Computed values

| formula | space group | system | method | remark | formation energy E_f [eV] |
|---|---|---|---|---|---|
| NaLiNb2O6 (sodium lithium niobium oxide) | R3 | neutral antisite lithium on the niobium sublattice (Li_Nb) (site 1 of 2), 40-atom supercell, referenced to the pure elements | SCAN | doubtful: it includes the strain energy of another functional's geometry | 12.06 |